According to PBE, a 2D slab of Si2Ge2H (outermost H replaced by Cl) has an EA of 5.35 eV. At the PBE+D3(BJ) level, a 2D slab of 2H-tin disulfide (P-3m1) (thickness 1 layer) shows an EA of 5.23 eV. When SnS2 (P-3m1) is measured, the electron affinity is 4.16 eV (single crystal, 300 K, slight surface contamination, possible band bending, XPS and IPES). At the HSE06+D3(BJ) level, the (11-20) surface of Ga3AlP2As2 (R3m) (9.8 Å film) shows an EA of 4.19 eV. At the WC level, the (0001) surface of β-Ge3N4 (P63/m) (6.2 Å film) shows an EA of 5.16 eV. According to LDA, a 2D slab of Al2TeSe (R3m) (2 layers thick) (remark: doubtful) has an EA of 4.04 eV. According to HSE06@PBE, a (010)-oriented surface of ZnMgO2 (Cm) (d_slab = 5.0 Å) has an EA of 3.28 eV. At the PBE level, a (010)-oriented surface of GeSi2N4 (P2_1/m) (d_slab = 5.9 Å) shows an EA of 4.48 eV. At the PBEsol level, a (110)-oriented surface of β-yttrium disilicate (d_slab = 16.1 Å) shows an EA of 2.11 eV. At the LDA level, a (11-20)-oriented surface of calcium cyanamide (CaCN2) (R-3m) (d_slab = 3.7 Å) shows an EA of 1.74 eV. At the revPBE+D3 level, a 2D slab of antimony telluride (Sb2Te3) (R-3m) (2 layers thick) shows an EA of 4.22 eV. At the PBE level, a (110)-oriented surface of TlKI2 (P4/mmm) (d_slab = 6.1 Å) shows an EA of 2.55 eV. At the optB88-vdW level, a 2D slab of Mo2S3Se (P2_1/m) (3 layers thick) (remark: doubtful) shows an EA of 4.33 eV.